According to r2SCAN+rVV10 on rescaled rev-vdW-DF2 geometries, inward migration of oxygen at the stepped (10-15) surface of ruthenium (4.9 at./nm² of adsorbed O (5 per simulation cell), surface-to-subsurface migration of the weakest-bound atom between its most stable sites, final depth up to 2.15 Å, others as surface spectators) (remark: not checked against measurements) has an E_a (overall, without ZPE) of 2.23 eV.
At the DFT (PBEsol) level, cation-codoped polar orthorhombic ZrO2 containing Sc (12.5% of cation sites) and W (6.25% of cation sites) (zero external stress, one Zr26Sc4W2O64 SQS supercell, one domain, index 1 for the long axis and 3 for the polar axis, pointing along P relative to fluorite) (remark: not checked against measurements) shows an e33 of -1.78 C/m², an e31 of -2.24 C/m², an e32 of -2.03 C/m², an e15 of -0.40 C/m² and an e24 of 0.69 C/m².
According to ωB97M-V without VV10//ωB97X-D3(BJ), gaseous Fe(CO)4(NMe3) (name: tetracarbonyl(trimethylamine)iron) (remark: not checked against measurements) has a mean static electronic polarisability of 20.1 Å^3.
At the LAK on r2SCAN geometries level, a Zn atom (bonded to 4 O at 1.91 to 2.17 Å) in amorphous GaZnO_x (Ga/Zn = 1/5) (quenched structure 7, no defects) (remark: such values missed their lab check; a learned potential made the glass) shows a zinc-67 quadrupolar coupling C_Q of 28.9 MHz.